Simulation summary

β-Ga$_{2}$O$_{3}$, S dopant on an O site, charge +1, spin 1/2, on the O site with 3 Ga at a mean 1.91 Å, about C1 symmetry, nucleus: S with 3 Ga at 2.22 to 2.46 Å and 1 O at 2.54 Å, part of the defect and with the most spin / DFT-HSE06 (remark: this charge is never the stable one; the isotropic part lacks core polarization) / principal ³³S hyperfine value (smallest in size) 7.98 MHz / principal ³³S hyperfine value (middle in size) 9.38 MHz / principal ³³S hyperfine value (largest in size) 185 MHz
AlN, S dopant on a N site paired with a Ca dopant on an Al site, charge +1, spin 1/2, about Cs symmetry, nucleus: S with 3 Al at 2.18 to 2.19 Å and 1 Ca at 2.47 Å, part of the defect, 3.52 Å from the atom with the most spin / DFT-HSE06 (remark: the isotropic part lacks core polarization) / principal ³³S hyperfine value (smallest in size) 0.39 MHz / principal ³³S hyperfine value (middle in size) -0.84 MHz / principal ³³S hyperfine value (largest in size) -0.84 MHz